DFT results

With r2SCAN+rVV10, we obtain for polar orthorhombic ZrO2 (space group Pca2₁) ((111) film, +1% epitaxial strain) a mean Zr charge state from Bader partitioning, positive for electron loss of 2.69 e and a mean O charge state from Bader partitioning, positive for electron loss of -1.35 e.
Calculations on P21/c-phase HfO2 with 50% Zr on cation sites, the dopants filling adjacent cation planes in turn, with the plane normal along the polar phase's b axis (Hf16Zr16O64 supercell, zero stress) with r2SCAN+rVV10 yield a mean Zr charge state from Bader partitioning, positive for electron loss of 2.68 e, a mean Hf charge state from Bader partitioning, positive for electron loss of 2.72 e and a mean O charge state from Bader partitioning, positive for electron loss of -1.35 e.
Calculations on O-deficient antipolar orthorhombic (Pbca) ZrO2 with 6.25% of the O sites vacant, uncompensated (Zr32O60 supercell, zero stress) with r2SCAN+rVV10 yield a mean Zr charge state from Bader partitioning, positive for electron loss of 2.53 e and a mean O charge state from Bader partitioning, positive for electron loss of -1.35 e.
Calculations on monoclinic (P21/c) ZrO2 with N on 6.25% of the anion sites and compensating vacancies on 3.12% of the O sites (stress-free, Zr32O58N4 cell) with r2SCAN+rVV10 yield a mean Zr charge state from Bader partitioning, positive for electron loss of 2.65 e, a mean O charge state from Bader partitioning, positive for electron loss of -1.34 e and a mean N charge state from Bader partitioning, positive for electron loss of -1.71 e.
Calculations on Pca2₁ ZrO2 with an uncompensated oxygen-vacancy concentration of 1.56% of the O sublattice (Zr32O63 supercell, 0% biaxial strain in the (001) film plane) with r2SCAN+rVV10 yield a mean Zr charge state from Bader partitioning, positive for electron loss of 2.65 e and a mean O charge state from Bader partitioning, positive for electron loss of -1.35 e.
With r2SCAN+rVV10, we obtain for layer-doped t-HfO2 (P42/nmc, Zr cation fraction 75%, adjacent cation planes parallel to the polar phase's bc plane filled in succession) (Zr24Hf8O64 supercell, zero stress) a mean Zr charge state from Bader partitioning, positive for electron loss of 2.70 e, a mean Hf charge state from Bader partitioning, positive for electron loss of 2.74 e and a mean O charge state from Bader partitioning, positive for electron loss of -1.35 e.
Calculations on tetragonal (P42/nmc) ZrO2 with S on 6.25% of the anion sites (stress-free, Zr32O60S4 cell) with r2SCAN+rVV10 (remark: the tetragonal cell is distorted, and is tetragonal only on average) yield a mean Zr charge state from Bader partitioning, positive for electron loss of 2.65 e, a mean O charge state from Bader partitioning, positive for electron loss of -1.34 e and a mean S charge state from Bader partitioning, positive for electron loss of -1.14 e.
With r2SCAN+rVV10, we obtain for Pca2₁ ZrO2 with an uncompensated oxygen-vacancy concentration of 1.56% of the O sublattice (Zr32O63 supercell, zero stress) a mean Zr charge state from Bader partitioning, positive for electron loss of 2.65 e and a mean O charge state from Bader partitioning, positive for electron loss of -1.35 e.
Calculations on N-doped tetragonal (P42/nmc) ZrO2 with N on 3.12% of anion sites and charge-compensating O vacancies on 1.56% of O sites (in-plane lattice fixed to that of the (111)-oriented polar phase under 0% biaxial strain, own lowest-energy orientation, Zr32O61N2 supercell) with r2SCAN+rVV10 yield a mean Zr charge state from Bader partitioning, positive for electron loss of 2.68 e, a mean O charge state from Bader partitioning, positive for electron loss of -1.35 e and a mean N charge state from Bader partitioning, positive for electron loss of -1.74 e.
Calculations on tetragonal (P42/nmc) ZrO2 with uncompensated vacancies on 3.12% of the O sites (clamped to the polar phase's (001) plane at 0% biaxial strain, in its own lowest orientation, Zr32O62 cell) with r2SCAN+rVV10 yield a mean Zr charge state from Bader partitioning, positive for electron loss of 2.62 e and a mean O charge state from Bader partitioning, positive for electron loss of -1.35 e.
Calculations on monoclinic (P21/c) HfO2 with Zr on 25% of the cation sites (stress-free, one quasi-random Hf24Zr8O64 cell) with r2SCAN+rVV10 yield a mean Zr charge state from Bader partitioning, positive for electron loss of 2.68 e, a mean Hf charge state from Bader partitioning, positive for electron loss of 2.72 e and a mean O charge state from Bader partitioning, positive for electron loss of -1.36 e.
With r2SCAN+rVV10, we obtain for HfO2 with the monoclinic P21/c structure and 75% cationic substitution by Zr (zero external stress, random alloy modelled by one Zr24Hf8O64 SQS) a mean Zr charge state from Bader partitioning, positive for electron loss of 2.68 e, a mean Hf charge state from Bader partitioning, positive for electron loss of 2.72 e and a mean O charge state from Bader partitioning, positive for electron loss of -1.35 e.
Calculations on rock salt AlN with Zr on 6.25% of the cation sites and compensating vacancies on 2.08% of the cation sites (stress-free, one quasi-random Al44Zr3N48 cell) with r2SCAN+rVV10 yield a mean Zr charge state from Bader partitioning, positive for electron loss of 2.37 e, a mean Al charge state from Bader partitioning, positive for electron loss of 2.54 e and a mean N charge state from Bader partitioning, positive for electron loss of -2.48 e.
With r2SCAN+rVV10, we obtain for t-HfO2 (space group P42/nmc) with 25% Zr placed in adjacent cation planes in turn, the planes perpendicular to b of the polar phase (Hf24Zr8O64 supercell, zero stress) a mean Zr charge state from Bader partitioning, positive for electron loss of 2.70 e, a mean Hf charge state from Bader partitioning, positive for electron loss of 2.74 e and a mean O charge state from Bader partitioning, positive for electron loss of -1.36 e.